Calculated properties

In4NP3, (11-20) film, about 10 Å thick, with As for the outermost P / DFT-PBEsol / conduction band minimum below the vacuum level 4.5 eV
Ti2WRh, (110)-oriented slab, t ≈ 9 Å, outermost Ti atoms replaced with Hf / DFT-PBEsol / work function Φ 4.4 eV
MnSb2Te4 [P-1], In substituting for Mn (site 2 of 2), sublattice concentration 1/4 / r2SCAN0 (remark: not the ground state; doubtful: the moment doesn't fit the electron count, so bands are partly filled on this k-mesh) / calculated largest energy gap near the Fermi level 0.430 eV / calculated gap between the highest occupied and lowest unoccupied levels 0.000 eV / total spin moment m_s of the cell 15 μB / maximum spin magnetic moment on a single atom 4.706 μB
YTeBr [Pmmn], two-dimensional crystal, 1-layer-thick film / HSE06+D3 / energy of cleavage 0.2 J/m²
HfZr4Zn5 (110) [P4/mmm], 4.6 Å slab / MACE-MPA-0 (machine-learned potential) / surface energy γ 1.5 J/m²
Ba2Pd3As3 [Immm], Sr substituting for Ba (next to 8 As and 6 Pd), sublattice concentration 1/8 / DFT-r2SCAN / density of states within about 0.4 eV of the Fermi energy 0.335 states/eV per atom
ε-Ti2N (110) [P42/mnm], 13.9 Å slab / DFT-r2SCAN / density of states within about 0.2 eV of the Fermi energy 0.663 states/eV per atom
triclinic CaGe2O5, Ir substituting for Ge (site 3 of 3), sublattice concentration 1/8 / DFT-HSE06 / unit-cell edge length a 5.356 Å / lattice constant b 5.678 Å / cell parameter along the c axis 6.898 Å / average distance from the dopant site to its 4 nearest neighbors 1.900 Å / volumetric strain based on volume per atom 0.157 %
Ir2Rh (100) [I4/mmm], 6.7 Å slab / DFT-PBEsol / density of states within about 0.2 eV of the Fermi energy 1.580 states/eV per atom
Zr4BN2 [P21/m], As substituting for N, sublattice concentration 1/8 / PET-OMat-S (machine-learned potential) / substitutional energy 3.3 eV
IrRh3 [Pmmm], neutral vacant Ir site, supercell size: 32 atoms, chemical potential limit: Ir-rich / r2SCAN+D3(BJ)-ATM / energy of formation 1.9 eV
MgV2O4 [Imma], Al substituting for Mg, sublattice concentration 1/4 / DFT-r2SCAN / substitutional energy -0.3 eV
Pt2NiCu3 (100) [C2/m], 7.8 Å slab / DFT-HSE06 / density of states within about 0.2 eV of the Fermi energy 0.370 states/eV per atom
Ti4Ni2P3 [Amm2], (010) surface, 5.4 Å film / r2SCAN+rVV10 / calculated VBM–CBM gap 0.0 eV
Mg3RhPt2 [P-3m1], Cd substituting for Mg (next to 4 Pt and 4 Rh), 1 in 24 / DFT-PBEsol / density of states within about 0.4 eV of the Fermi energy 0.245 states/eV per atom
BaCoSi2, (100)-oriented slab, about 10 Å thick, orientation given in the ordered crystal's axes, with lanthanum in place of the outermost barium / SOGGA / density of states within about 0.2 eV of the Fermi energy 0.859 states/eV per atom
Ta2PdS6 [C2/m] / HSE06+D3(BJ) / density of states within about 0.4 eV of the Fermi energy 0.046 states/eV per atom
HfTi2SiO8 [P2], neutral vacant Ti site (site 1 of 2), cell size N_atoms = 24 / DFT-HSE06 (remark: doubtful) / calculated largest energy gap near the Fermi level 1.392 eV
Hf3PtS8, neutral vacant S site (site 4 of 4) in a sheet, 36-atom supercell, referenced to the pure elements / r2SCAN+D3(BJ) / energy of formation 2.0 eV
HfNiP [Pnma], Nb substituting for Hf, sublattice concentration 1/8 / N12 / density of states within about 0.4 eV of the Fermi energy 0.493 states/eV per atom
Mn4Pd3Ni [Fmmm] / PBEsol+DMFT / calculated VBM–CBM gap 0.0 eV
Pt5Cu4 [I4/mmm] / DFT-HSE06 (remark: doubtful: it includes the strain energy of another functional's geometry) / ΔE_f -0.1 eV per atom
Rh2In2Sn [P-3m1] / v2-sregTM / density of states within about 0.2 eV of the Fermi energy 0.433 states/eV per atom
InGaSb2 [I-42d], Al substituting for In, 1 in 8 / vdW-DF-C09 (remark: doubtful: it includes the strain energy of another functional's geometry) / substitutional energy -0.1 eV
TaWO4 [Cm], two-dimensional crystal, 2-layer / rVV10 / density of states within about 0.2 eV of the Fermi energy 0.375 states/eV per atom
TaPt (001) [Pmma], 19.9 Å slab / r2SCAN+SOC / density of states within about 0.2 eV of the Fermi energy 0.782 states/eV per atom
PbAl2ZrO6 (10-10) [P-3m1], 6.0 Å slab / vdW-DF3-opt2 / ionization potential 5.5 eV
Be3Se2S [C2/m] / rev-vdW-DF2 / volume 18 Å³ per atom
TaNb2Al [P4/mmm] / rev-vdW-DF2 (remark: doubtful) / Fermi velocity averaged over the Fermi surface 3.496 10⁵ m/s
In2GaAl3P6 [C2] / N12-SX / calculated largest energy gap near the Fermi level 2.441 eV / calculated gap between the highest occupied and lowest unoccupied levels 2.441 eV
Mg2HfGa5 [I4/mmm] / PET-OMAD-S (machine-learned potential) / lowest zone-center optical phonon frequency (negative if imaginary) 79.70 cm^-1
BiAt [C2/m], Pb substituting for Bi (5-fold site), sublattice concentration 1/12 / HSE06+D3(BJ) (remark: doubtful: it includes the strain energy of another functional's geometry) / substitutional energy 0.0 eV